Computed values

Q: What does DFT (r2SCAN) give for a Ga atom (bonded to 4 O and 1 H; to 4 O without the defect; 1.79 Å from the defect) at interstitial H (charge -1; as H on metal; nearest metals Ga at 1.6 Å, Ga at 1.8 Å, Ga at 2.6 Å, Zn at 2.7 Å and Zn at 3.4 Å) in low-density amorphous InGaZnO4 (5.24 g/cm³) (remark: such values missed their lab check; a learned potential made the glass; usually not the lowest form at this charge)?
A: The ⁷¹Ga C_Q is 11.5 MHz and the asymmetry parameter η of the electric field gradient tensor is 0.68.